Simulation summary

InCuSr$_{2}$O$_{3}$Te (space group P4/nmm, #129) / HISS+SOC (remark: without LO-TO splitting) / highest optical phonon frequency at Γ: 651 cm⁻¹
IrSF (space group P3m1, #156) / optB86b-vdW / theoretical E$_{gap}$: 1.2 eV
MoTa$_{4}$ (space group R$\bar{3}$m, #166) / EAM (force field) / V/N: 17 Å³/atom
InCu$_{2}$Co (space group P4/mmm, #123), on the lattice of PdCu2In / PBEsol / density of states within about 0.2 eV of the Fermi energy: 0.759 states/eV per atom / average electron speed at the Fermi level: 2.632 10⁵ m/s / spin polarization ratio near the Fermi energy: -44.25 % / maximum local spin moment: 0.614 μB / isotropically averaged Drude plasma energy: 3.957 eV / ab-plane unscreened plasma frequency: 4.485 eV
half-Heusler PdYSb, -1.2% biaxial strain in the (001) plane / r2SCAN / V/N: 23 Å³/atom
B$_{6}$NP$_{5}$ (space group P3m1, #156) / PET-MAD-S 1.6 (machine-learned potential) / V/N: 11 Å³/atom
B19 IrMo, -2% uniaxial strain along [001] / r²SCAN+SOC / theoretical E$_{gap}$: 0.0 eV [lab value: unstrained IrMo (Pmma): band gap = 0 eV (a metal, no gap)]
YPd2Al (space group P63/mmc), at 3 GPa / HSE12 / density of states within about 0.2 eV of the Fermi energy: 0.426 states/eV per atom